Calculated properties

Within PET-OMat-S+D3(BJ) (machine-learned potential), monoclinic GaCuBeSe3 (Cm, no. 8) (Cm order with 57% unlike pairs) is found to have a B0 of 70 GPa.